Computed values

With PET-OMAD, quasi-harmonic to first order (on a structure that the potential relaxed and DFT didn't), we obtain for Cu3Au-type Ir3Nb a mean linear thermal expansivity at 300 K calculated with a machine-learned force field (MLFF) of 6.8 ppm/°C, a linear thermal expansivity α averaged over 300–1000 K with a machine-learned force field of 7.0 ppm/°C, a mean Grüneisen constant at 300 K using a machine-learned force field of 2.36, a MLIP-predicted coefficient of thermal expansion α_a at 300 K of 6.8 ppm/°C, a linear thermal expansion coefficient along the b axis at 300 K from a machine-learned potential of 6.8 ppm/°C and a thermal expansion coefficient along the c axis at 300 K from a machine-learned potential of 6.8 ppm/°C.

With r²SCAN+D4, we obtain for AcOI (actinium oxyiodide) [P4/nmm] a frequency of the lowest Γ-point optical mode of 68 cm^-1, a highest Γ-point phonon frequency including LO–TO splitting of 499 cm^-1 and a lowest principal static relative permittivity of 7.41.